Pd2Zn3 (space group P-3m1, No. 164) / r2SCAN / V/N: 16 Å³ per atom
SrAgNiZn (space group R3m, No. 160) / MACE-MPA-0 (machine-learned potential) (remark: without LO-TO splitting) / highest Γ-point phonon frequency: 190 1/cm
CsCdAs (space group P4/nmm) / r2SCAN (remark: doubtful: two programs disagree under PBEsol) / c-axis phonon thermal conductivity κ_ph at T = 300 K: 0.623 W/(m·K)
CaCu2SiS4 (space group I-42m, No. 121) / optPBE-vdW (remark: without LO-TO splitting) / highest Γ-point phonon frequency: 488 1/cm
LaSc2In3 (space group P4/mmm, No. 123), in the unit cell of LaY2In3 / r2SCAN / lowest zone-center optical phonon frequency (negative if imaginary): 56.66 1/cm
ordered Zr2In0.5Al0.5 (space group P-6m2, No. 187) / r2SCAN / crystal density: 6.524 g cm⁻³ / average nearest-neighbor distance: 2.884 angstrom / unit-cell parameter a: 4.983 angstrom / unit cell dimension c: 5.997 angstrom / mean first-shell distance at the Zr site: 3.161 angstrom
Rb3VO4 (space group I-42m, No. 121), in the unit cell of K3VO4 / r2SCANh / calculated direct band gap: 5.032 eV
Sc3As2S (space group Immm, No. 71), under 20 GPa / LDA / lowest zone-center optical phonon frequency (negative if imaginary): 112.5 1/cm
Pb2Sn3HgSe6 (space group Cm) / HSE06 / calculated direct band gap: 0.936 eV
IrRuPt2O8 (space group Immm, No. 71) / SevenNet-l3i5 (machine-learned potential) / V/N: 11 Å³ per atom
Cd5S2Se2Te (space group I-4m2) / PET-OMat-S (machine-learned potential) / incompressibility: 45 GPa
AlPO4 (space group P21, No. 4) / PBEsol+D3(BJ) (remark: doubtful: it includes the strain energy of another functional's geometry) / formation energy per atom: -2.7 eV per atom [experiment: AlPO4 (hexagonal, P3121): formation enthalpy -1734 kJ/mol (298.15 K)]
K2Se2P2TeS (space group P1, No. 1) / PBEsol (remark: doubtful: the cell and its end members may not have kept one structure) / mixing energy relative to KSePS and KSePTe in the Cc structure: 11.98 meV atom⁻¹
RuCuBi2O6 (space group R3, No. 146), under 4 GPa / PBEsol (remark: not the ground state) / lowest zone-center optical phonon frequency (negative if imaginary): 91.13 1/cm
HfPtPdZn (space group I-4m2, No. 119) / LDA / electronic density of states near the Fermi level (within about 0.2 eV): 0.360 states/eV per atom / mean Fermi velocity ⟨v_F⟩: 2.717 10⁵ m/s
MgPt2Ga (space group I4/mmm, No. 139) / HSE06 / single-crystal elastic constant C13: 126.4 GPa / single-crystal elastic constant C33: 238.2 GPa / single-crystal elastic constant C44: 78.44 GPa / Poisson's ratio (Hill): 0.323 / isotropic aggregate V_P: 4.391 km/s / transverse wave speed c_T in a polycrystalline solid: 2.244 km/s
LiIn2BiI6 (space group R3) / PET-MAD-S 1.6 (machine-learned potential) / modulus of rigidity (Hill average): 3.64 GPa / E_VRH: 9.55 GPa / single-crystal elastic constant C11: 15.91 GPa / single-crystal elastic constant C12: 8.80 GPa / single-crystal elastic constant C13: 4.31 GPa / single-crystal elastic constant C33: 11.71 GPa
La2Cr4SiGe3C2 (space group I4mm, No. 107) / LDA+SOC / net magnetic moment μ: 0.3 μB per atom
Sc3Co6CdIn2 (space group C2/m, No. 12) / PET-OMat-S (machine-learned potential) / V/N: 15 Å³ per atom
Y6SnSiC2 (space group Fm-3m, No. 225) / HSE06 / electronic density of states near the Fermi level (within about 0.4 eV): 0.368 states/eV per atom
KNaYScS4 (space group P2/m, No. 10) / PBEsol (remark: doubtful) / conduction-band effective mass: 0.64 m_e
WMoN (space group P4/nmm, No. 129) / HSE06 / calculated bandgap: 0.0 eV
rhombohedral LaCoO3 / PBEsol+DMFT / largest paramagnetic-state d-shell local moment at long times: 0.692 μB / maximum short-time (τ = 0) d-shell moment: 1.219 μB
BaPb2O3 (space group Immm, No. 71) / AM05 / lowest zone-center optical phonon frequency (negative if imaginary): -177.3 1/cm
In3Ga2As2P3 (space group R3m, No. 160) / optB86b-vdW / calculated bandgap: 0.0 eV
FeIr5 (space group Cmmm, No. 65) / HSE06 / calculated bandgap: 0.0 eV
MnCo4Ga3 (space group R-3m, No. 166), (0001) plane strained biaxially by -3.6% / HSE06 (remark: doubtful: the run may have ended in a false, metastable or unconverged electronic or spin state) / net magnetic moment μ: 1.2 μB per atom
ordered W0.5Mo0.5Ge2 (space group Cmmm, No. 65) / OFR2 / electronic density of states near the Fermi level (within about 0.2 eV): 0.233 states/eV per atom
MgScPtAu (space group F-43m, No. 216) / HSE06 (remark: doubtful: it includes the strain energy of another functional's geometry) / formation energy per atom: -1.0 eV per atom
LaYO3 (space group P-6m2, No. 187) / HSE06 / V/N: 20 Å³ per atom
Na2LaBiTeS3 (space group Pm, No. 6), -0.5% [001] uniaxial strain / r2SCAN / E(ε) − E(0): 0.120 meV atom⁻¹ / σ_uniaxial (tensile > 0): -0.287 GPa
CsKSe (space group P42/mmc) / HSE06 / V/N: 45 Å³ per atom